Simulation summary

La1 O1 Sc1 Se2 (P4/nmm) | MACE-MPA-0 (machine-learned potential) | formation energy -2.43 eV per atom